Computed values

| Formula | Space group | Case | Theory | Result | experiment |
|---|---|---|---|---|---|
| CdSnAs2 | P-4m2 | - | HSE06 | calculated VBM–CBM gap 0.00 eV | CdSnAs2 (chalcopyrite, I-42d): band gap 0.26 eV |
| LiGaO2 | P4/mmm | +1.6% uniaxial strain along [001], other dimensions held | LDA | mean nearest-neighbour distance 1.915 Å; shortest Li–neighbor distance in the first coordination shell 1.915 Å; longest Li–neighbour distance in the first coordination sphere 2.058 Å | - |
| RuCu$_{2}$Al$_{6}$ | #63 | - | PBEsol | E$_{f}$ -0.21 eV/atom | - |
| InAl$_{4}$As$_{3}$Sb$_{2}$ | #160 | constrained to the GaAl$_{4}$As$_{3}$Sb$_{2}$ lattice | PBEsol | directionally averaged hole effective mass (harmonic mean) 0.219 m_e | - |